ZrSSe [P3m1]; LDA (remark: doubtful: it includes the strain energy of another functional's geometry); ΔHf: -1.61 eV atom⁻¹
RhHgPb4 [I422], +1.5% uniaxial strain along [100]; PBE; calculated Eg: 0.00 eV
Al2B2N3Sb [Pmm2]; PBE+D3; ΔHf: -0.16 eV atom⁻¹
Co-Ag-Cu compound Co2AgCu [P-6m2]; WC; calculated Eg: 0.00 eV